CsNa3In4Te8 (P4/mcc)
functional: r2SCAN+rVV10
ΔH_f: -0.77 eV/atom

monoclinic Cu2SiS3 (Cc), (010) surface
functional: HSE06, as a correction to r2SCAN+rVV10
IP (HSE06, most stable facet): 5.98 eV
HSE06 electron affinity: 3.47 eV

tetragonal AgBe2AlTe4 (I-42m, no. 121), (102) facet
functional: r2SCAN+rVV10
ionisation energy: 5.39 eV

rhombohedral Li15Al16O32 (R-3m, no. 166)
functional: DFT (r2SCAN)
shear elastic modulus: 105 GPa
elastic modulus: 256 GPa

triclinic RbMg6AlGe3O13(OH)F (P-1, no. 2)
functional: DFT (r2SCAN)
ρ: 3.64 g cm⁻³
energy relative to competing phases: 18 meV/atom
cohesive energy E_c: 5.13 eV/atom

Ru4Al3Ge (Pmmm)
functional: DFT (r2SCAN)
bulk modulus: 228 GPa

CsLiZn3Al2Te7 (P2221)
functional: HSE06+D3
magnetization M: 0.00 μ_B/atom

monoclinic V4WMo3O22 (Cc, no. 9)
functional: r2SCAN+U
magnetization M: 0.00 μ_B/atom